H|Ge1Si1|Cl at −1% strain with 15×10¹² holes per cm²
functional: r2SCAN
Stark-induced change in the band gap: 42 meV